With r²SCAN+rVV10 on rescaled r²SCAN geometries, we obtain for the argon interstitial in RuSi in Pm-3m (Ar replaces Si and the displaced Si goes off-lattice (lowest-energy site), 8 Ru/7 Si neighbours, vs. Ar gas) (remark: not checked against measurements; the small cell strains the interstitial, raising its energy) a heat of solution without zero-point correction of 13.51 eV and a zero-point-corrected dissolution energy (zero-point term from r²SCAN) of 13.56 eV.

Calculations on monoclinic (P21/c) ZrO2 with N on 3.12% of the anion sites and F on 3.12% of the anion sites (stress-free, Zr32O60N2F2 cell) with r²SCAN+rVV10 yield an average QTAIM atomic charge of N of -1.70 e.

With r²SCAN+rVV10//rev-vdW-DF2, we obtain for the reaction SiH2I2* → SiH2I* + I* on Ni-terminated δ-Ni2Si(100) (axes b < a < c) precovered with 5.7 I per nm² (supercell area of 1.05 nm²) (remark: not checked against measurements; an adsorbed state may be short-lived) a ΔE_rxn (species adsorbed separately) of -0.58 eV.

Calculations on an S atom (in CH3O3S; bonded to 3 O and C; accepting an H bond from O) of the adsorbed product of the step OH* + MeSO3H → O3SMe* + H2O on hydroxylated (010) surface of β-Ga2O3 with OH densities of 5.8 nm⁻² (terminal) and 5.8 nm⁻² (bridging) (areal coverage of 0.73 per square nanometer) with PBEsol ΔSCF on r²SCAN+rVV10 geometries (remark: not checked against measurements; the product may have lower forms) yield a S 2p3/2 CLS (ref.: S bonded to 3 O and C in MeSO3H gas) of -1.51 eV.

With r²SCAN+rVV10, we obtain for the reaction Cu* + Cl* + PMe3(g) → Cu vacancy + CuCl(PMe3)(g) at a top Cu atom (originally bonded to 3 Cl) on CuCl (110) surface (1.60 nm² supercell) (remark: not checked against measurements; the whole slab distorted, so it may not be the real surface) an overall reaction energy, normalized per atom removed of 0.36 eV.

Calculations on a surface Si atom (bonded to Si and Ge, and to O of the adsorbate; 0.7 Å below the adsorbate-free surface's top heavy atom) beside adsorbed atomic O on bare Si0.5Ge0.5(100) in the p(2×2) buckled-dimer reconstruction (areal coverage of 0.82 per square nanometer) with r²SCAN ΔSCF on r²SCAN+rVV10 geometries (remark: one random arrangement of the alloy; a bond of the surface opens; less sure, as electrons probably drifted into a level that the hole pulls down) yield a BE(Si 2p3/2) relative to E_vac of the surface prior to adsorption (single-line experimental calibration) of 105.31 eV, a binding energy offset of the silicon 2p3/2 photoemission peak from the substrate's own peak of 1.10 eV and a relaxation contribution to the Si 2p3/2 chemical shift with respect to the substrate peak of 0.13 eV.

With HSE06 + one-dimensional multiphonon theory, we obtain for a titanium-for-silicon substitution in sinoite (Si2N2O) (total magnetization (μB): 0 for q = 0, 1 for q = -1) (remark: such values missed their lab check badly, and real capture can be far faster) a direct NMP electron capture cross section, 300 K, charge state 0 of 6.5e-21 cm², a direct NMP electron capture cross section, 150 K, charge state 0 of 4.4e-21 cm², a direct NMP electron capture cross section, 450 K, charge state 0 of 1.3e-20 cm², a direct multiphonon rate coefficient for electron capture at T = 300 K into the defect with initial charge q = 0 of 1.1e-13 cm³/s and an apparent activation energy for thermally activated electron capture, from σn(T) near 300 K, capture at charge 0 of 0.03 eV.

With LDA, we obtain for polar orthorhombic (Pca21) Hf0.5Zr0.5O2 with Y on 6.25% of the cation sites and H on 3.12% of the anion sites (unstressed, a single quasi-random Hf15Zr15Y2O62H2 supercell, uniform P reversal in which polar and spacer layers trade places) (remark: not checked against measurements) an energy of the polarization-reversed state with respect to the starting state, for a fixed dopant arrangement of 25.5 meV per formula unit and a ½ΔP on switching, c-axis component of 53.7 μC/cm2.